| formula | space group | theory | total magnetic moment per atom [Bohr magnetons per atom] |
|---|---|---|---|
| La9Co | P-3m1 | r²SCAN | 0.17 |
| Rb5TlO4 | P21212 | r²SCAN | 0.00 |